CsCl-type ZrIr / r²SCAN0 / m_spin(Ir): 0.86 μ_B